DFT results

Calculations on CaZn4Se5 (21-30) [P3m1] with DFT (r2SCAN) yield a surface energy of 0.31 J/m2. With DFT (r2SCAN), we obtain for Ba2MnTe3 (001) [Pnma] a surface energy of 0.37 J/m2. Calculations on Cu2BeSnTe4 (102) [I-42m] with r2SCAN+rVV10 yield a surface energy of 0.54 J/m2. Calculations on K3SbSe4 (21-31) [R3c] with r2SCAN+rVV10 yield a surface energy of 0.34 J/m2. Calculations on the (101) surface of K2CuCl5 [I4mm] with r2SCAN+rVV10 yield a surface energy of 0.21 J/m2. With DFT (r2SCAN), we obtain for YCo3Ga2 (0001) [P6/mmm] a surface energy of 1.79 J/m2. Calculations on Cu2ZnSnSe2S2 (110) [Pmn2_1] with DFT (r2SCAN) yield a surface energy of 0.29 J/m2. Calculations on Mg2Ge2As3P (310) [C2] with DFT (r2SCAN) yield a surface energy of 0.77 J/m2. With DFT (r2SCAN), we obtain for BeSnAsP (31-2) [Cc] a surface energy of 0.93 J/m2. Calculations on orthorhombic Fe3B (010) with DFT (r2SCAN) yield a surface energy of 2.83 J/m2. With DFT (r2SCAN), we obtain for SrCu2GeS4 (01-14) [P3_221] a surface energy of 0.60 J/m2. With DFT (r2SCAN), we obtain for the (31-1) surface of Sc2ZnSi2 [C2/m] a surface energy of 1.34 J/m2. With DFT (r2SCAN), we obtain for LiMg8Au6 (0001) [R-3] a surface energy of 0.87 J/m2. Calculations on Ag2Se (012) [Pnma] with r2SCAN+rVV10 (remark: perhaps lowered by a distortion) yield a surface energy of 0.63 J/m2. Calculations on La2In3Sn3 (113) [P4mm] with DFT (r2SCAN) yield a surface energy of 0.68 J/m2. With DFT (r2SCAN), we obtain for the (110) surface of Bi3Al5O12 [Ia-3d] a surface energy of 1.35 J/m2. Calculations on the (011) surface of Tc2Fe3Al3 [Immm] with DFT (r2SCAN) yield a surface energy of 2.27 J/m2. Calculations on Rh2NiSn (110) [Fm-3m] with DFT (r2SCAN) yield a surface energy of 1.57 J/m2. Calculations on the (011) surface of ScAl3N4 [Amm2] with DFT (r2SCAN) (remark: may be polar) yield a surface energy of 2.57 J/m2. Calculations on YMgCd (10-10) [P-62m] with DFT (r2SCAN) yield a surface energy of 1.07 J/m2. With r2SCAN+rVV10, we obtain for La2CuSb4 (110) [P-4m2] a surface energy of 1.00 J/m2. With DFT (r2SCAN), we obtain for Ba4Pt3O9 (011) [P1] (remark: may be polar) a surface energy of 0.87 J/m2. With DFT (r2SCAN), we obtain for Zr2AlC MAX phase (0001) [P6_3/mmc] a surface energy of 1.90 J/m2. Calculations on double perovskite La2ZnRhO6 (011) with DFT (r2SCAN) yield a surface energy of 1.29 J/m2. With DFT (r2SCAN), we obtain for RuGa2 (001) [Fddd] a surface energy of 1.81 J/m2. Calculations on InGaTe3 (11-1) [Cc] with DFT (r2SCAN) (remark: perhaps lowered by a distortion) yield a surface energy of 0.38 J/m2. With r2SCAN+rVV10, we obtain for Zn2GeSiP4 (110) [I-4] a surface energy of 1.09 J/m2. With r2SCAN+rVV10, we obtain for AgCuZnSnTe4 (101) [I-4] a surface energy of 0.45 J/m2. With DFT (r2SCAN), we obtain for Sr3InIrO6 (11-20) [R-3c] a surface energy of 0.98 J/m2. Calculations on the (111) surface of Hf2Ge [I4/mcm] with DFT (r2SCAN) yield a surface energy of 2.17 J/m2. With DFT (r2SCAN), we obtain for ScNi4Sn (331) [F-43m] (ISPIN = 1) a surface energy of 1.82 J/m2. With DFT (r2SCAN), we obtain for Pd7Ag (100) [Fm-3m] a surface energy of 1.67 J/m2.